Calculated properties

formula, symmetry, theory, result
FrCoF6, P-1, r2SCAN+U, average Fr Bader charge 1.00 e; average Co Bader charge 2.14 e; average F Bader charge -0.52 e
Ti2NiRu, P4/mmm, r²SCAN, average Ti Bader charge 1.38 e; average Ni Bader charge -1.23 e; average Ru Bader charge -1.52 e
double perovskite Ba₂YReO₆, -, r²SCAN, average Ba Bader charge 1.58 e; average Y Bader charge 2.18 e; average Re Bader charge 2.57 e; average O Bader charge -1.32 e
SrLaAgS₃, Cmcm, r2SCAN+rVV10, average Ag Bader charge 0.20 e; average Sr Bader charge 1.57 e; average La Bader charge 1.88 e; average S Bader charge -1.21 e
Y₂At₃, C2/m, r2SCAN+rVV10, average Y Bader charge 1.04 e; average At Bader charge -0.69 e
ZrSn₂Se₄, Pbam, r2SCAN+rVV10, average Zr Bader charge 2.04 e; average Sn Bader charge 0.92 e; average Se Bader charge -0.97 e
AuInAs₂, P2/m, r²SCAN, average Au Bader charge -0.39 e; average In Bader charge 0.70 e; average As Bader charge -0.16 e
Ca₂MgPd₄Si₃, P4̄m2, r²SCAN, average Ca Bader charge 1.43 e; average Mg Bader charge 1.54 e; average Pd Bader charge -1.17 e; average Si Bader charge 0.10 e
V₁₂AuAl₃, Pmmm, r²SCAN, average V Bader charge 0.27 e; average Au Bader charge -2.06 e; average Al Bader charge -0.41 e
C₁₀H₁₀FNO₃S, P1̄, r2SCAN+rVV10, average C Bader charge 0.31 e; average H Bader charge 0.14 e; average O Bader charge -1.24 e; average N Bader charge -1.35 e; average S Bader charge 1.29 e; average F Bader charge -0.69 e
NaBiWMoO₈, I4̄, r²SCAN, average Na Bader charge 0.90 e; average Bi Bader charge 2.16 e; average W Bader charge 2.98 e; average Mo Bader charge 2.76 e; average O Bader charge -1.10 e
CaNi₂Ga₃, P6/mmm, r²SCAN, average Ca Bader charge 1.37 e; average Ni Bader charge -0.47 e; average Ga Bader charge -0.14 e
Sc₆PtSe₂, P6̄2m, r²SCAN, average Sc Bader charge 1.19 e; average Pt Bader charge -3.49 e; average Se Bader charge -1.83 e
TiVO₄, C222₁, r2SCAN+U, average Ti Bader charge 2.41 e; average V Bader charge 2.24 e; average O Bader charge -1.16 e
SrHfBi2, R-3m, r2SCAN+rVV10, average Sr Bader charge 1.36 e; average Hf Bader charge 1.57 e; average Bi Bader charge -1.47 e
Zr₂Cu₂Ga, P4/mbm, r²SCAN, average Zr Bader charge 1.46 e; average Cu Bader charge -1.14 e; average Ga Bader charge -0.64 e
YMn₂Al₅, I4/mmm, r²SCAN, average Y Bader charge 1.25 e; average Mn Bader charge -0.60 e; average Al Bader charge -0.01 e
Ca2PmTaO6, Pc, r²SCAN, average Ca Bader charge 1.59 e; average Pm Bader charge 2.19 e; average Ta Bader charge 2.99 e; average O Bader charge -1.39 e
KAu3Sn3, Pmmn, r²SCAN, average K Bader charge 0.77 e; average Au Bader charge -0.76 e; average Sn Bader charge 0.51 e
CdGeI₄, C2/m, r2SCAN+rVV10, average Cd Bader charge 0.90 e; average Ge Bader charge 0.75 e; average I Bader charge -0.41 e
YScS, P3m1, r²SCAN, average Y Bader charge 0.97 e; average Sc Bader charge 0.72 e; average S Bader charge -1.68 e
Sr3Au9Sn2, Immm, r²SCAN, average Sr Bader charge 1.47 e; average Au Bader charge -0.60 e; average Sn Bader charge 0.49 e
MgAg₄, Immm, r²SCAN, average Mg Bader charge 1.55 e; average Ag Bader charge -0.39 e
Y3Rh9B2As, P-3m1, r²SCAN, average Y Bader charge 1.80 e; average Rh Bader charge -0.60 e; average B Bader charge 0.00 e; average As Bader charge -0.05 e